First-principles data

Calculations on [Mo(C2H4NO2)(OH)3(H2O)](aq) (distorted octahedral, triplet, ligand bound by 1 amine N and 1 carboxyl O; ligand, in any protonation state: glycinate) with ωB97M-V/SMD//B3LYP-D4 with no outer waters yield a Mo–O(carboxy) WBI of 0.47, a WBI of the Mo–N bond to the ligand's amino group of 0.33, a smallest WBI between Mo and coordinated OH⁻ of 0.71, a largest Wiberg index between molybdenum and any coordinated OH⁻ of 0.83 and a Mo–OH2 Wiberg bond index of 0.26.